DFT results

formula, space group, method, calculated band-gap energy [eV]
Au2CdSiS3Se, "Cm, monoclinic", r²SCANh, 1.6
CaLaAuZn, "F-43m, cubic", HSEsol, 0.0